Calculated properties

At the BEEF-vdW level, intermetallic AgZnIn (space group No. 156) shows a cell volume per atom of 21 Å3/atom.